The (v_O–Zr_Si) defect complex in alpha-quartz SiO2 (charge +1, spin 1/2, about C1 symmetry, nucleus: O with 2 Si at 1.59 to 1.64 Å, 1.59 Å from the atom with the most spin) was studied in PBEsol on HSE06 geometries (remark: this charge is never the stable one), where its a_iso(¹⁷O) equals -50.7 MHz, its uniaxial hyperfine constant b of the oxygen-17 nucleus (A∥ = a + 2b) equals -9.51 MHz, its eQV_zz/h at the ¹⁷O nucleus equals -4.84 MHz and its net unpaired spin inside the atomic Voronoi polyhedron equals 0.066 electrons.